Calculated properties

We ran HSE06 band edges on the r2SCAN+rVV10 line-up on a w-Al0.67Sc0.33N(0001) capacitor (W(110) electrodes, shorted, V = 0) (8 cation planes thick, ordered alloy with zigzag chains of the rarer cation, bcc W strained to fit the film, abrupt single-domain model, with 2/3 N added for each outermost cation at its top interface, polarized toward the top interface) (remark: this method missed its lab check) and found that its electron barrier (interface that the polarization points away from) is 1.27 eV, its electron barrier (interface that the polarization points toward) is 2.36 eV, its hole barrier (interface that the polarization points away from) is 3.00 eV and its hole barrier (interface that the polarization points toward) is 1.90 eV.

When one CH4 molecule in non-crystalline GeSe2 (static structure, most stable location in one simulation box, center-to-nearest-atom distance in undisturbed glass: 1.9 Å, shortest contact: H···Se 2.99 Å) is calculated with r2SCAN+rVV10 (remark: a learned potential made the glass; counted from a lower form of the glass), the harmonic wavenumber of the guest with the glass held still (highest mode) is 3130 cm-1, the harmonic wavenumber of the guest with the glass held still (2nd highest mode) is 3120 cm-1, the harmonic wavenumber of the guest with the glass held still (3rd highest mode) is 3110 cm-1, the harmonic wavenumber of the guest with the glass held still (4th highest mode) is 2990 cm-1, the harmonic wavenumber of the guest with the glass held still (5th highest mode) is 1530 cm-1 and the harmonic wavenumber of the guest with the glass held still (6th highest mode) is 1530 cm-1.

We ran optB88-vdW//rev-vdW-DF2 on the reaction (Cp)* → cyclo[CCHCHCHCH]* + H* on Al/Cu-terminated η2-CuAl(001) (axes b < c < a) (remark: the same calculation in rev-vdW-DF2 missed its lab check) and found that its activation barrier from the adsorbed reactant is 1.41 eV.

When the oxidative addition of HI to Rh(C2H4)2(acac) in the gas phase, giving RhH(C2H4)2(acac)I (acac: acetylacetonate) is calculated with r2SCAN-D4//ωB97X-D3(BJ) (remark: the same calculation in ωB97M-V missed its lab check on transition metals' reaction enthalpies; a species has a lower, rearranged form), the reaction enthalpy at 298 K is -29.9 kJ/mol.